Task: estimate the DFT-r2SCAN result for manganese(II) hexafluorotitanate (space group R3̄, rhombohedral).
Answer: calculated bandgap 1.77 eV